Simulation summary

HSE06 ΔSCF on r2SCAN geometries run on corundum (Al2O3), vacancy–Zn complex (Va_O–Zn_Al), charge +1, atom: Zn with 5 O at 1.91 to 2.10 Å, part of the defect (remark: such values missed their lab check, which had only other elements) finished: core-level Zn 2p binding-energy shift (relative to Zn on Al's site at charge -1) = 1.55 eV
DD-PBE0 on HSE06 geometries run on OZn, vacancy–Ga complex (Va_Zn–Ga_Zn), charge 0, spin 1/2, about C1 symmetry, nucleus: Ga with 4 O at 1.80 to 1.90 Å, part of the defect, 4.77 Å from the atom with the most spin (remark: the isotropic part lacks core polarization) finished: isotropic ⁶⁹Ga hyperfine coupling a = -0.76 MHz, axial ⁶⁹Ga hyperfine coupling b (A∥ = a + 2b) = 0.15 MHz